DFT results

| Formula | Space group | System | Functional | DOS near E<sub>F</sub> (about ±0.4 eV) [states/eV per atom] |
|---|---|---|---|---|
| tetragonal Pt<sub>12</sub>AgZn<sub>3</sub> | No. 123 | neutral zinc on the platinum site (site 2 of 5), 32-atom supercell | DFT (PBEsol) | 0.748 |